Calculated properties

PBEsol gives Sc2Ti2O7 (C2/m) an E_form of -3.38 eV/atom.
PET-OMat-S (machine-learned potential) gives WCoIrRh (I-4m2) an E_form of -0.19 eV/atom.
vdW-DF2 gives NiAs-type barium oxide ((10-10) plane strained biaxially by -1%) a mean atomic volume of 21.9 Å3/atom.
LDA gives CaRh₂P₂ (I4/mmm) (remark: without LO-TO splitting) a maximum zone-center phonon frequency (no LO-TO splitting) of 451 cm⁻¹.